First-principles data

With PET-OMat-S (machine-learned potential), we obtain for orthorhombic As5Ca2Ir8La2P3 [Imm2] (remark: doubtful: the cell and its end members may not have kept one structure) a mixing energy relative to CaLaIr4P4 and CaLaIr4As4 in the P4/mmm structure of -5.898 meV/atom.